[r2SCAN molecular dynamics] bare W(100), one impact of a neutral 15 eV He atom, incident along the normal, on a line that passes 1.65 Å from W at the top and 1.80 Å from W at the top, slab at 0 K (remark: not checked against measurements; one trajectory, not a mean): reflected He kinetic energy = 13.26 eV, scattered He energy normalized to its incident energy = 88.4 %, θ_out of reflected He w.r.t. the surface normal = 15 degrees, lab-frame scattering angle of reflected He w.r.t. its incident direction = 165 degrees